Formula  Symmetry  Case  Functional  Remark  Result
a-InGaZnO (In:Ga:Zn = 2:1:2)  -  O atom (bonded to 1 In and 2 Zn at 1.91 to 1.99 Å), pristine structure from quench run 6  r2SCAN  such values missed their lab check; a learned potential made the glass  ¹⁷O quadrupolar coupling constant C_Q 5.20 MHz; electric-field-gradient (EFG) asymmetry η 0.63
amorphous In-Ga-Zn oxide (In:Ga:Zn = 3:1:1)  -  O atom (bonded to 3 In and 1 Zn; 3.02 Å from the defect) at an O vacancy (charge 0; the missing O was bonded to 3 In and 1 Zn; nearest metals In at 1.8 Å, In at 2.1 Å, Zn at 2.4 Å, In at 2.4 Å and Ga at 2.9 Å)  LAK on r²SCAN geometries  such values missed their lab check; a learned potential made the glass  ¹⁷O quadrupolar coupling constant C_Q 3.02 MHz
a-InGaZnO (In:Ga:Zn = 1:2:1)  -  O atom (bonded to 3 Ga and 1 Zn; 3.00 Å from the defect) at an O vacancy holding one H (charge +1; as H on metal; the missing O was bonded to 1 In and 2 Ga; nearest metals Ga at 1.8 Å, In at 2.3 Å, Zn at 2.8 Å, Zn at 2.8 Å and Zn at 3.1 Å)  LAK on r²SCAN geometries  such values missed their lab check; a learned potential made the glass  ¹⁷O quadrupolar coupling constant C_Q 3.37 MHz
C-type Y$_{2}$O$_{3}$  -  Hf atom occupying an Y lattice site (Hf$_{\mathrm{Y}}$), 6-fold O-coordinated Y site, mean distance 2.28 Å, total magnetic moment 1 μB for q = 0 and 0 μB for q = -1, metastable configuration for q = 0  r2SCAN  this method missed its lab check  (0/-) defect level above the top of the valence band 4.62 eV; (0/-) defect level below the bottom of the conduction band 0.05 eV
reaction Mo(PhEt)2* → Mo(cyclo[C(CHCH3)CHCHCHCHCH])(PhEt)* + H* on Mo(110) precovered with 0.6 PhEt per nm²  -  1.75 nm² cell, PhEt: ethylbenzene  rev-vdW-DF2  this method missed its lab check on clean surfaces' barriers  activation barrier relative to the adsorbed reactant 0.37 eV
tetragonal Ru$_{2}$Al$_{3}$  I4/mmm, no. 139  vacancy-mediated migration of Li, on the Al sublattice, in a pair with one Al vacancy  optB86b-vdW on r²SCAN geometries  the same calculation in r2SCAN missed its lab check; an upper bound  activation energy for diffusion with a frozen-in vacancy concentration 0.86 eV
wurtzite AlN  -  Hf atom occupying an Al lattice site paired with a S atom occupying a N lattice site (Hf$_{\mathrm{Al}}$–S$_{\mathrm{N}}$), ground-state configuration in each charge state  HSE06  the pair may not be bound; not checked against measurements  (2+/+) defect level above the top of the valence band 3.80 eV; ∂(ε(+2/+1) − E$_{VBM}$)/∂P 1 meV/GPa; ∂(E$_{CBM}$ − ε(+2/+1))/∂P 43 meV/GPa
cubic GaAs  -  C interstitial defect (C$_{\mathrm{i}}$), charge +1, C2v symmetry, local vibrational mode: the highest of 2, mainly a stretch of Ga-C  PBEsol at r²SCAN's lattice  -  vibrational wavenumber in the harmonic approximation using a cell with 64 sites and a single k point 728 cm^-1